DFT results

At the r2SCAN level, the Ag_Pd defect (site 3 of 3) in In6Pd5 (C2/m) (substituted fraction x = 1/15) (remark: doubtful) shows a ΔE_sub of 1.14 eV.
At the PET-MAD-S 1.6 (machine-learned potential) level, SrY2F8 (C2/m) shows a heat of formation of -4.44 eV atom⁻¹.
At the PBEsol level, the Al_Ti defect (site 1 of 2) in MoVTi2C4 (R3m) (substituted fraction x = 1/8) (remark: doubtful: the cells may differ in a second way, such as a distortion that only some of them made, so their differences needn't come from the stated change) shows a density of states within about 0.4 eV of the Fermi energy of 0.354 states/eV per atom.
According to r2SCAN+D3(BJ), the (100) surface of BaAl2Te4 (P4/nbm) (8.4 Å film) has a conduction band minimum below the vacuum level of 3.29 eV.
At the r2SCAN level, the Cs_Ba defect in TiBaO3 (Amm2) (substituted fraction x = 1/8) shows a lattice parameter a of 3.957 Å, a b lattice parameter of 5.766 Å, a lattice parameter c of 5.808 Å, a mean distance between the dopant and its 12 nearest neighbours of 2.942 Å and a change in average atomic volume of 1.747 %.
At the PBEsol level, Zn substituting for In in InAlP2 (I-42d) (1 in 8) shows a ΔE_sub of 0.82 eV.
At the rev-vdW-DF2 level, V3TeSe (Cmcm) (remark: doubtful: it relaxed to a cell whose proportions differ from the given one's by over 8%) shows a heat of formation of -0.37 eV atom⁻¹.
According to r2SCAN, the Hf_Y defect in Pd6Y2P3 (P31m) (substituted fraction x = 1/6) has a density of states within about 0.4 eV of the Fermi energy of 0.429 states/eV per atom.
At the r2SCAN+D3(BJ)-ATM level, the (11-20) surface of ZnHg2Te3 (P3m1) (9.0 Å slab) shows an ionization energy of 5.23 eV.
At the SevenNet-0 (machine-learned potential) level, Mo2ZrB4 (Immm) shows a K0 of 261 GPa.
According to r2SCAN, the (10-10) surface of FrICl2 (R-3m) (10.9 Å slab) has a conduction band minimum below the vacuum level of 3.57 eV.
According to rVV10, a two-dimensional structure of Zr2Se3Te (Cc) (1L nanosheet) has a conduction band minimum below the vacuum level of 5.11 eV.
At the r2SCAN+rVV10 level, ZnAgCr4Te8 (F-43m) shows a density of states within about 0.4 eV of the Fermi energy of 0.260 states/eV per atom, a spin polarisation near the Fermi level of 27.46 % and a largest single-site spin moment (m_max) of 3.259 μ_B.
At the r2SCAN level, the (0001) surface of In3ZnAg3 (P63/mmc) (6.7 Å slab) shows an E_vac − EF of 4.20 eV.
According to PBEsol, a two-dimensional structure of Bi2SbGaTe6 (Pm) (1L nanosheet) (remark: doubtful: it includes the strain energy of another functional's geometry) has a heat of formation of -0.12 eV atom⁻¹.
At the r2SCAN level, the neutral Cl_Zr defect in a sheet of ZrCl (36 atoms per supercell) (remark: doubtful) shows an E_vac − EF of 4.50 eV.